TaNbP2 (Pmm2) / PET-OMat-S (machine-learned potential) / G<sub>VRH</sub>: 122.4 GPa / Young's modulus E in the Hill approximation: 303.0 GPa / ν<sub>H</sub>: 0.237 / speed of sound (longitudinal, polycrystalline): 6.401 km/s / aggregate shear-wave velocity V<sub>S</sub>: 3.756 km/s / Debye temperature Θ<sub>D</sub> from the average sound velocity: 491.3 K
magnesium cadmium zinc oxide Mg<sub>2</sub>CdZnO<sub>4</sub> (Pm, no. 6) / DFT (r2SCAN) / G<sub>VRH</sub>: 37.73 GPa / Young's modulus E in the Hill approximation: 102.7 GPa / ν<sub>H</sub>: 0.361 / speed of sound (longitudinal, polycrystalline): 6.083 km/s / aggregate shear-wave velocity V<sub>S</sub>: 2.835 km/s